Simulation summary

| Compound | Symmetry | System | Theory | Result |
|---|---|---|---|---|
| InSnBr3 | R-3, No. 148 | (11-20) surface plane, 7.8 Å film | HLE17 | electron affinity χ 4.21 eV |
| BaPd4B | Pnma, No. 62 | (001) surface plane, 11.9 Å film | DFT-PBEsol | density of states within about 0.2 eV of the Fermi energy 0.269 states/eV per atom |
| Pd3Ge4 | R-3m | (11-20) surface, 7.9 Å film | DFT (LDA) | work function 4.75 eV |
| Ba2LaFeO6 | Fm-3m | Zr substituting for La, 1 in 4 | DFT-r2SCAN | largest local spin magnetic moment μ_spin 2.948 μ_B |